DFT results

Task: estimate the rev-vdW-DF2 result for tetragonal MoSi2(110) (Mo/Si-terminated) with O in a subsurface interstitial site (1.9 O atoms/nm², most stable site up to 2.15 Å deep) (remark: a host atom moved far off its site).
Answer: vibrational wavenumber of O in the frozen host (lowest of its three modes) 234 cm⁻¹, middle of the three vibrational frequencies of O (host atoms fixed) 254 cm⁻¹ and O vibrational frequency (highest of three modes, frozen lattice) 522 cm⁻¹

Task: estimate the rev-vdW-DF2 result for interstitial O in the Pt(111) subsurface (the most weakly bound atom of an adsorbed layer of 10.6 O atoms/nm² (5 per cell), with the others left on the surface, most stable site 2.15 to 4.3 Å deep) (remark: the layer reconstructs the surface, and other reconstructions may be lower; a whole plane shifted sideways, so it may depend on the slab's size; metastable, as a structure with a displaced host atom lies lower).
Answer: vibrational wavenumber of O in the frozen host (lowest of its three modes) 327 cm⁻¹, middle of the three vibrational frequencies of O (host atoms fixed) 358 cm⁻¹ and O vibrational frequency (highest of three modes, frozen lattice) 427 cm⁻¹

Q: What does r²SCAN give for one additional O atom incorporated in an amorphous Ni50Ta50 matrix (in one cell, at the most stable site, with nearby atoms Ta 2.05, Ta 2.06, Ta 2.06, Ta 2.07 Å away) (remark: a learned potential made the glass)?
A: The vibrational frequency ν_min of O (lowest of 3 modes, fixed host) is 415 cm⁻¹, the O vibrational frequency (host atoms fixed, middle of three modes) is 457 cm⁻¹ and the O vibrational frequency (frozen host, highest of three modes) is 517 cm⁻¹.

Task: estimate the rev-vdW-DF2 result for subsurface O_i below TiN(100) (the most weakly bound atom of an adsorbed layer of 9.8 O atoms/nm² (7 per cell), with the others left on the surface, most stable site 2.15 to 4.3 Å deep) (remark: metastable, as a structure with a displaced host atom lies over 1 eV lower).
Answer: vibrational wavenumber of O in the frozen host (lowest of its three modes) 470 cm⁻¹, middle of the three vibrational frequencies of O (host atoms fixed) 558 cm⁻¹ and O vibrational frequency (highest of three modes, frozen lattice) 761 cm⁻¹